| crystal | symmetry | case | experiment | method | remark | result |
|---|---|---|---|---|---|---|
| calcium cadmium oxide Ca₂CdO₃ | P3̄m1 | on the lattice of Ca2MgO3 | - | WC | - | CBM effective mass 0.42 m_e |
| silver indium telluride AgInTe₂ | P2₁ | - | AgInTe2 (chalcopyrite, I-42d): refractive index 3.4 | r2SCAN | - | strong-absorption onset (α = 10 μm⁻¹) 1.705 eV; reflectivity at 589 nm 31.63 %; real part of the complex refractive index at 589 nm 3.275; imaginary refractive index (589 nm) 0.941; real part of the complex refractive index at 193 nm 1.398; imaginary refractive index (193 nm) 2.003 |
| lithium cadmium tin sulfide Li₂CdSnS₄ | I4̄2m | - | - | SevenNet-0 (machine-learned potential) | without LO-TO splitting | highest-frequency Γ mode without LO–TO splitting 319 cm^-1 |
| indium gallium arsenide In₃Ga₅As₈ | R3m | R3m order with 38% unlike pairs | - | PET-OMAD-S (machine-learned potential) | - | volume per atom 24.8 A^3/atom |
| intermetallic FeNiAl₂ | P4/mmm | - | - | LDA | - | D(E) averaged from about 0.2 eV below to about 0.2 eV above E_F 0.543 states/eV per atom; average Fermi velocity 3.178 10⁵ m/s |
| intermetallic ZnAu₂Ga | P6₃/mmc | at 2.5 GPa | - | r2SCAN | - | volumetric strain -2.026 % |
| Fe2Co5Zn | I4/mmm | - | - | HSE06 | - | total magnetic moment per atom 1.87 Bohr magnetons per atom |
| intermetallic Ni₄FeGa₅ | P4/mmm | on the lattice of Ru4FeGa5 | - | r2SCAN | - | average nearest-neighbour interatomic distance 2.578 Å |
| PtCu8 | I4/mmm | - | - | PET-OMat-S (machine-learned potential) | - | formation energy -0.06 eV/atom |
| cubic perovskite BaNbO₃ | Pm3̄m | -2% biaxial strain in the (110) plane | - | r2SCAN | - | density ρ 6.865 g/cc; average nearest-neighbour interatomic distance 2.191 Å; shortest Nb nearest-neighbour distance 2.009 Å; maximum distance from Nb to its first-shell neighbors 2.047 Å; strain along the (110) plane normal 1.702 % |
| palladium cobalt platinum germanide PdCo₂PtGe₂ | P3m1 | - | - | PBEsol+DMFT | - | max. long-lived d moment (PM state) 0.448 Bohr magnetons; largest equal-time local magnetic moment of any d shell 1.476 Bohr magnetons; m*/m_band 1.594 |
| intermetallic FeCoSn | P6₃/mmc | - | - | WC | - | calculated band gap E_g 0.00 eV |
| strontium hafnium titanium selenide Sr₂HfTiSe₆ | P4mm | at 0.5 GPa | - | r2SCAN | - | volume per atom 26.6 A^3/atom |
| magnesium cerium platinum phosphide MgCePt₂P₂ | P3̄m1 | - | - | r2SCAN | - | calculated band gap E_g 0.00 eV |
| CoMnO₂F₂ | Cmmm | on the lattice of CrMnO2F2 | - | rVV10 | - | D(E) averaged from about 0.2 eV below to about 0.2 eV above E_F 0.717 states/eV per atom; spin polarisation near the Fermi level 11.84 %; largest local magnetic moment (spin contribution) 3.294 Bohr magnetons |
| SiSn | I4̄ | +0.8% biaxial strain in the (001) plane | - | SevenNet-l3i5 (machine-learned potential) | - | strain energy 0.847 meV atom⁻¹; average of the two in-plane principal stresses (tension taken as positive) 0.615 GPa |